DFT results

* ClK3O [Pnma], (010) slab, terminated by KCl over K, from the bulk band edges: r²SCAN+rVV10 E_vac − E_CBM 1.04 eV
* Sr2ZrO4 [Pbam], Zr on Sr's site: r²SCAN with HSE06 band edges (remark: further charges may be stable) full width at half maximum of the emission band at 300 K for hole capture at charge +1 0.65 eV
* SnSr [Cmcm], (110) slab, terminated by Sr over Sn: r2SCAN γ_surf 0.78 J m⁻²
* CaO4Zn3 [Cm], Zn interstitial: HSE06 (remark: further charges may be stable) transition level ε(2+/+) measured from the VBM 2.85 eV, transition level ε(2+/+) measured down from the CBM 0.17 eV, transition level ε(+/0) measured from the VBM 2.98 eV, transition level ε(+/0) measured down from the CBM 0.04 eV
* BaSrZn [I4mm], (103) slab, terminated by Ba over Zn: r2SCAN work function φ 2.61 eV
* chalcopyrite As2GeZn [I-42d], C-on-As substitution: r²SCAN with HSE06 band edges transition level ε(0/−) measured from the VBM 0.01 eV, transition level ε(0/−) measured down from the CBM 1.02 eV
* Ge2W [Pnma], dilute B-on-Ge substitution: r2SCAN enthalpy of solution at saturation 1.54 eV, relaxation volume ΔV_rel -9.6 Å³ per solute atom
* S2Sn [R-3m], (0001) slab, terminated by S over Sn: r²SCAN+rVV10 cleavage energy E_cl 17.6 meV/Å^2, direction-averaged surface stress (tensile positive) 0.1 N/m
* wurtzite GaN, defect pair of a Mg-on-Ga substitution and a Sn-on-Ga substitution: HSE06 binding energy of the complex for Fermi level at the valence band maximum (positive means attraction) 0.35 eV, binding energy of the complex for Fermi level in the middle of the gap (positive means attraction) 0.48 eV, binding energy of the complex for Fermi level at the conduction band minimum (positive means attraction) 0.48 eV, binding energy of the complex for neutral defects (positive means attraction) 3.55 eV
* SrCaMgSbAs [Cmc21], Sr vacancy, in the growth that favours it most: r²SCAN+rVV10 with HSE06 band edges (remark: further charges may be stable) formation energy ΔE_f with the Fermi level at the center of the bandgap 2.54 eV
* scheelite SrWO4 [I41/a], O vacancy: HSE06 (remark: further charges may be stable) transition level ε(2+/+) measured from the VBM 2.48 eV, transition level ε(2+/+) measured down from the CBM 3.57 eV, transition level ε(+/0) measured from the VBM 3.41 eV, transition level ε(+/0) measured down from the CBM 2.64 eV
* cubic O3Y2 [Ia-3], defect pair of a Si-on-Y substitution and a Si-on-Y substitution: HSE06 total spin moment for q = +3 1 μB, total spin moment for q = +2 0 μB
* C2CuF6O6S2 [P-1], (100) slab, terminated by CS over OF: r²SCAN+rVV10 atom-projected moment m of the Cu atoms closest to the surface 0.71 μB
* 2H-AlN, defect pair of a B-on-Al substitution and a Be-on-Al substitution: PBE0 (remark: the host may rearrange around B_Al–Be_Al(+1)) binding energy of the complex for B(Al)• + Be(Al)× ⇌ (B(Al)-Be(Al))• (positive means attraction) 0.22 eV
* CoMn4O8 [C2/m], (001) slab, terminated by 4 O over CoMn3: r2SCAN work function φ 6.88 eV
* brannerite-type O6V2Zn, O interstitial: r²SCAN with HSE06 band edges transition level ε(4+/3+) measured from the VBM 0.14 eV, transition level ε(4+/3+) measured down from the CBM 3.68 eV, transition level ε(+/0) measured from the VBM 1.37 eV, transition level ε(+/0) measured down from the CBM 2.44 eV, transition level ε(0/2−) measured from the VBM 2.67 eV, transition level ε(0/2−) measured down from the CBM 1.15 eV
* B2 RuSi, single Ru ↔ Si site swap, charge: 0: r2SCAN formation energy of a pair of neighbouring anti-site defects 3.76 eV
* Ta2Pt3S8 [Pbam], (100) surface, ending in S over Pt, S, S, Ta and S, from the bulk band edges: HSE06 IP 5.85 eV
* molysite (Cl3Fe), (10-17) slab, terminated by Cl over Fe: r²SCAN+U+rVV10 displacement of surface chlorine atoms away from the middle of the slab 0.04 Å
* Ag2W2O7 [P-1], (011) surface, ending in Ag over O: r2SCAN γ_surf 0.48 J m⁻²
* Cr3Si-type Mo3Si, Mo vacancy migration, path: the easiest: r²SCAN on a learned potential's paths diffusion barrier 1.48 eV
* rock-salt SSr, (110) slab, terminated by SSr over SSr, from the bulk band edges: HSE06 IP 5.21 eV
* AgIn3Sb2Te2 [P-4m2], (101) slab, terminated by Sb over In, Sb and In and, on the other side, terminated by Ag over Te: r²SCAN+rVV10 surface energy averaged over both terminations 0.60 J m⁻², mean surface stress (f_xx + f_yy)/2 (tension positive) 0.4 N/m
* Ca9CdO10 [C2/m], La-on-Ca substitution, 4h site at (0, 0.3, 0.5): DD-RSH-CAM (remark: further charges may be stable) transition level ε(+/−) measured from the VBM 5.79 eV, transition level ε(+/−) measured down from the CBM 0.71 eV